CuAu-type As2GaIn, defect pair of a Si substitutional on In and an In vacancy, ordered phase of the alloy, minimum-energy defect configuration at each q | DD-r2SCAN (remark: not checked against measurements) | lowest principal value of the elastic dipole tensor for q = -2, E_F = E_VBM (positive = expansive) -18.7 eV | intermediate principal value of the elastic dipole tensor (positive = expansive) for charge state -2, Fermi level at the VBM -17.2 eV | largest eigenvalue of the defect force-dipole tensor at charge -2, with the Fermi level at the valence band edge (positive when the defect expands the lattice) -13.4 eV
rutile TiO2 with 1 Sb for Ti and 1 N for O in 16 formula units, lowest arrangement found, stress-free, space group Cm, the ideal rutile cell's axes a ≤ b, single domain at 0 K and fixed strain | DFT-PBEsol (remark: the same calculation in r2SCAN+rVV10 missed its lab check; functionals disagree on whether it's polar; the cell is polar, so this may be a frozen ferroelectric's response; undoped rutile TiO2 comes out much too soft) | lowest principal static dielectric constant 211 | intermediate principal value of the static permittivity tensor 235 | largest principal component of the total (electronic + ionic) static dielectric tensor 424
amorphous phase of In-Ga-Zn-O with 1:3:6 cation stoichiometry, Ga atom (bonded to 4 O and 1 H; to 4 O without the defect; 1.89 Å from the defect) at interstitial H (charge -1; as H on metal; nearest metals Zn at 1.7 Å, Ga at 1.9 Å, Ga at 2.8 Å, In at 2.8 Å and Zn at 2.9 Å) | HSE06 on r2SCAN geometries (remark: such values missed their lab check; a learned potential made the glass; usually not the lowest form at this charge) | ⁷¹Ga NMR quadrupolar coupling parameter C_Q 18.1 MHz
4H-polytype SiC(000-1) with one H atom bonded to each outermost C, etch step (*Si)3CH + O(g) → (*Si)3C• + OH(g) (O• taking H), 0.98 nm^2 surface supercell | r2SCAN+rVV10 (remark: on the hexagonally stacked one of this polytype's two terraces; the gas has taken charge in one state, which semilocal DFT tends to put too low) | ΔZPE of activation from the adsorbed state -0.08 eV | zero-point energy contribution to the adsorption energy prior to reaction 0 eV
CH3CH2OH* decomposition to CH2CH2OH* + H* over Ir(111) in the presence of coadsorbed ethylcyclopentadienyl (EtCp) at 1.9 nm⁻², cell cross-section 1.61 nm^2 | harmonic transition-state theory on rev-vdW-DF2 (remark: this method missed its lab check on clean surfaces' barriers) | log10(k_f/s⁻¹) at 200 °C 3.0 | log10(k_f/s⁻¹) at 300 °C 4.4 | log10(k_f/s⁻¹) at 400 °C 5.4 | base-10 logarithm of the per-site reverse rate constant in s⁻¹ at 300 °C and unit coverages 6.0
hydroxylated m-ZrO2(-111) slab with 4.5 bridge-bonded OH per nm² of surface, surface O atom (bonded to H and Zr, and to Hf of the adsorbate; 0.2 Å above the adsorbate-free surface's top heavy atom) beside intact adsorbed Hf(MeCp)2Me(OMe), coverage = 0.75/nm2 | r2SCAN ΔSCF on r2SCAN+rVV10 geometries (remark: its lab check passed, but had no case like this) | O 1s core-level binding energy (CLBE, from the surface's pre-adsorption vacuum level, aligned to one measured peak) 535.83 eV | ΔE_B(O 1s) relative to the substrate line 1.16 eV | initial-state contribution to the O 1s core-level shift relative to the substrate peak 0.37 eV | ΔBE_final(O 1s) vs. substrate peak 0.79 eV
unsupported 6-cation-layer Hf0.5Zr0.5O2 (001) slab cleaved from the tetragonal P42/nmc phase, 4 H2O adsorbed on each side of the slab per 26 Å² cell, Hf and Zr on alternating planes, indexed to a 3.6 × 3.6 × 5.2 Å bulk cell | one-shot HSE06 on r2SCAN+rVV10 orbitals and geometries (remark: the same calculation in r2SCAN+rVV10 missed its lab check; the bare film is only metastable; it may have no barrier to the lower form; only metastable) | total-energy change on adsorption per H2O added to the pristine slab (negative if stabilizing) -0.703 eV
2×1-reconstructed Si(001) surface with its top layer of Ge, otherwise clean, reaction SbH* → Sb* + H* (decomposition of an adsorbed fragment; the group's H moves to a surface Ge atom that is bonded to its site) bridging neighbouring atoms of two dimers in one row (Ge and Ge), slab area 2.36 nm² per cell | r2SCAN+rVV10 (remark: a state with two lone dangling bonds may have a lower, spin-polarized form) | change in the cell's outward dipole with the products adsorbed, from the surface before the step -0.01 e Å